the reaction SiH3N(CH3)2* → SiH2N(CH3)2* + H* on Si-terminated hexagonal MoSi2(10-11) by r²SCAN+rVV10//rev-vdW-DF2 (remark: the same calculation in rev-vdW-DF2 missed its lab check) => activation barrier from the adsorbed reactant 0.44 eV, energy of the transition state relative to the gas-phase reactant -0.30 eV
dissociation of Al(N(CH₃)₂)3Cl* into Al(N(CH₃)₂)3* and Cl* on Al-terminated θ-CuAl₂(001) by rev-vdW-DF2 (remark: this method missed its lab check) => activation barrier from the adsorbed reactant 0.95 eV
reaction HMe-amd* → Me-amd* + H* on Sc/Si-terminated ScSi(010) (axes c < a < b), HMe-amd: N,N'-dimethylacetamidine, Me-amd: N,N'-dimethylacetamidinate by rev-vdW-DF2 (remark: this method missed its lab check; the program warned about an electronic state) => activation barrier from the adsorbed reactant 0.37 eV, energy of the transition state relative to the gas-phase reactant -1.30 eV
elementary step CH₂C(O)NC* + * → CHC(O)NC* + H* on Ru(10-15) by RPBE//rev-vdW-DF2 => activation barrier from the adsorbed reactant 1.18 eV
reaction Mo(CH3NCH2)(N(CH3)2)* → Mo(N(CH3)2)* + CH3NCH2* on Mo(110) by rev-vdW-DF2 (remark: this method missed its lab check) => activation barrier from the adsorbed reactant 0.98 eV
the reaction RhH(PF3)3* → RhH(PF3)2* + PF3* on Al/Rh-terminated RhAl(110) by rev-vdW-DF2 (remark: this method missed its lab check) => activation barrier from the adsorbed reactant 0.77 eV
dissociation of adsorbed MoBr₄ into MoBr₃* and Br* on Si-terminated Mo₃Si(110) by r²SCAN+rVV10//rev-vdW-DF2 (remark: the same calculation in rev-vdW-DF2 missed its lab check; it probably has a faster way to split) => activation barrier from the adsorbed reactant 0.17 eV, energy of the transition state relative to the gas-phase reactant -3.16 eV
the reaction Me-amd* → CH3CNCH3* + CH3N* on Si-terminated MnP-type RhSi(011) (axes b < a < c), Me-amd: N,N'-dimethylacetamidinate by RPBE//rev-vdW-DF2 => activation barrier from the adsorbed reactant 1.43 eV
the reaction chain-C6* → 2 CCC* on Si-terminated PtSi(011) (axes b < a < c), chain-C6: a chain of bare carbon atoms by rev-vdW-DF2 (remark: this method missed its lab check) => activation barrier from the adsorbed reactant 1.89 eV
*CH₃CH(CH₃)NCCHN → *CH₃C(CH₃)NCCHN + *H on the Co/Si-terminated CoSi(100) facet by r²SCAN+rVV10//rev-vdW-DF2 (remark: the same calculation in rev-vdW-DF2 missed its lab check; the slab's lower magnetic state isn't used) => activation barrier from the adsorbed reactant 0.98 eV
CHOH* dissociation into CH* and OH* on the Ni/Si-terminated NiSi(111) surface by optB88-vdW//rev-vdW-DF2 (remark: the same calculation in rev-vdW-DF2 missed its lab check) => activation barrier from the adsorbed reactant 0.06 eV
the reaction Al(CH3CH(CH2)CH3)2Cl* → Al(CH3CH(CH2)CH3)Cl* + CH3CH(CH2)CH3* on Al-terminated Al3Ta(110) by r²SCAN+rVV10//rev-vdW-DF2 (remark: the same calculation in rev-vdW-DF2 missed its lab check; a pose with a barely broken bond is lower; the top lies below the separated reactants or products) => activation barrier from the adsorbed reactant 0.12 eV
the reaction SiBr3CH3* → SiBr2CH3* + Br* on Si-terminated NbSi2(10-12) by r²SCAN+rVV10//rev-vdW-DF2 (remark: the same calculation in rev-vdW-DF2 missed its lab check; the surface itself rearranges) => activation barrier from the adsorbed reactant 0.33 eV, energy of the transition state relative to the gas-phase reactant -0.17 eV
dissociation step *CH₃CH → *CH₃ + *CH on the (111) facet of Rh by optB88-vdW//rev-vdW-DF2 (remark: the same calculation in rev-vdW-DF2 missed its lab check) => activation barrier from the adsorbed reactant 0.90 eV
Al(C₂H₅)₂F* dissociation into Al(C₂H₅)F* and C₂H₅* on the Al/Ir-terminated IrAl(110) surface by RPBE//rev-vdW-DF2 => activation barrier from the adsorbed reactant 0.10 eV, energy of the transition state relative to the gas-phase reactant -0.87 eV
reaction TaCp(CO)* → Ta(Cp)* + CO* on N-terminated ε-TaN(10-11) by optB88-vdW//rev-vdW-DF2 (remark: the same calculation in rev-vdW-DF2 missed its lab check; an earlier saddle may be higher) => activation barrier from the adsorbed reactant 1.36 eV